Simulation summary

Task: estimate the r2SCAN+rVV10 result for InS$_{6}$Sb$_{3}$ in No. 12.
Answer: lowest optical phonon frequency at Γ 20 cm^-1, highest phonon frequency at Γ with the non-analytical term correction 287 cm^-1 and mean wavenumber of the polar vibrational modes 81 cm^-1